Simulation summary

VMoS4 (space group C2/m) was studied in HSE06+D3(BJ), where its formation energy per atom equals -1.05 eV/atom. CaCu4Sb2 (space group P4_2/mnm) was studied in DFT-HSE06 (remark: doubtful: it includes the strain energy of another functional's geometry), where its formation energy per atom equals -0.33 eV/atom. Within DFT-PBEsol, Ta2RhNi8 (space group C2/m) is found to have a formation energy per atom of -0.27 eV/atom. IrRhZnAl (space group P4_222) was studied in PET-OMAD-S (machine-learned potential), where its formation energy per atom equals -0.68 eV/atom. ScNb4Fe5 (space group P4/mmm) was studied in DFT-PBEsol, where its formation energy per atom equals -0.13 eV/atom. Within DFT-HSE06, BeHg3Te4 (space group I-42m) is found to have a formation energy per atom of -0.31 eV/atom. ordered CdS0.2Se0.2Te0.6 (space group R3m) was studied in PET-MAD-S 1.6 (machine-learned potential), where its formation energy per atom equals -0.63 eV/atom. HfNi4Li (space group F-43m) was studied in TM, where its formation energy per atom equals -0.30 eV/atom. Within DFT-PBEsol, ZrVS2Se2 (space group P-6m2) (remark: doubtful: it includes the strain energy of another functional's geometry) is found to have a formation energy per atom of -0.95 eV/atom. TaRh3 (space group P6_3/mmc) was studied in RPA@r²SCAN, where its formation energy per atom equals -0.61 eV/atom. Within DFT-r2SCAN, Fe3Ga (space group Pm-3n) is found to have a formation energy per atom of -0.06 eV/atom. MoFeIrSi (space group R3m) was studied in PET-OMat-S (machine-learned potential), where its formation energy per atom equals -0.26 eV/atom.